* CH$_3$CHOH on Ir(111) in the presence of preadsorbed EtCp (1.9 ligands/nm²), A = 1.61 nm²: rev-vdW-DF2 (remark: this method missed its lab check on clean surfaces) formation energy taking CH$_4$(g), H$_2$O(g) and H$_2$(g) as reference states 1.31 eV